At the LDA on r2SCAN+rVV10 geometries level, La substituting for Hf paired with an O vacancy at the 180° domain wall on (100) in polar orthorhombic (Pca2₁) Hf0.5Zr0.5O2 (one defect pair of net charge +1 per 51 Å² of wall, located at (0, 0, 0) and (0.25, -0.25, 0.25) of the non-polar parent cell, 3-coordinate oxygen site, cation species alternating plane by plane along c, tetragonal pattern conserved, polar layers in registry) (remark: not checked against measurements; the defect changes its form as the wall passes; the defect's form is only metastable; uncorrected for its images' field, which can attract the wall) shows a magnitude of ΔE between the domains on either side of the wall of 0.529 eV.